DFT results

InGaN2 in R-3m by rev-vdW-DF2 → E_form 0.1 eV atom⁻¹